[DFT-r2SCAN] Nb7Pt in R-3m, neutral Nb vacancy (site 3 of 3), 32-atom cell: mean density of states in a window of roughly ±0.4 eV centred on EF = 0.867 states/eV per atom
[DFT-r2SCAN] tetragonal MgPt2Ni in P4/mmm, neutral Pt-on-Ni antisite, 32-atom supercell: mean density of states in a window of roughly ±0.4 eV centred on EF = 0.647 states/eV per atom, spin polarization near the Fermi level = -32.48 %, total magnetization of the cell = 8.952 μ_B, largest atomic spin magnetic moment = 0.925 μ_B
[optB88-vdW] 1T-NbSe2 in P-3m1, Sb substituting for Nb, 1 in 9: mean density of states in a window of roughly ±0.4 eV centred on EF = 0.504 states/eV per atom
[DFT-PBEsol] cubic MgZrPtPd in F-43m, neutral Pd-on-Zr antisite, 32-atom supercell: mean density of states in a window of roughly ±0.4 eV centred on EF = 0.569 states/eV per atom
[DFT-PBEsol] LaTi2Zn9 in C2/m, neutral Ti vacancy, 36-atom cell: mean density of states in a window of roughly ±0.4 eV centred on EF = 0.580 states/eV per atom, spin polarization near the Fermi level = -5.40 %, total magnetization of the cell = 4.749 μ_B, largest atomic spin magnetic moment = 0.778 μ_B
[DFT-PBEsol] LaAlGe in P63/mmc, Hf substituting for La (site 1 of 2), 1 in 12: mean density of states in a window of roughly ±0.4 eV centred on EF = 0.394 states/eV per atom
[r2SCAN+rVV10] tetragonal TaFe2Ni9 in P4/mmm: mean density of states in a window of roughly ±0.4 eV centred on EF = 0.547 states/eV per atom, spin polarization near the Fermi level = -50.27 %, largest atomic spin magnetic moment = 3.306 μ_B
[DFT (LDA)] monoclinic Ba3Pd2PtMn3Ga3 in Cm: mean density of states in a window of roughly ±0.4 eV centred on EF = 0.748 states/eV per atom, spin polarization near the Fermi level = -28.86 %, largest atomic spin magnetic moment = 3.617 μ_B
[DFT-r2SCAN] cubic ErPdCu4 in F-43m (remark: doubtful: the run may have ended in a false, metastable or unconverged electronic or spin state): mean density of states in a window of roughly ±0.4 eV centred on EF = 1.084 states/eV per atom, spin polarization near the Fermi level = -58.37 %, largest atomic spin magnetic moment = 2.725 μ_B
[OFR2] trigonal Co6NiCu3 in P3m1, Pd atom occupying a Cu lattice site (site 1 of 3), x_Pd = 16.7%: mean density of states in a window of roughly ±0.4 eV centred on EF = 0.867 states/eV per atom, spin polarization near the Fermi level = -61.41 %, total magnetization of the cell = 21.85 μ_B, largest atomic spin magnetic moment = 1.792 μ_B
[DFT-PBEsol] Zr3AlC2 MAX phase in P63/mmc: mean density of states in a window of roughly ±0.4 eV centred on EF = 0.320 states/eV per atom
[DFT (LDA)] trigonal Ga2Al4N3As3 in P3m1: mean density of states in a window of roughly ±0.4 eV centred on EF = 0.091 states/eV per atom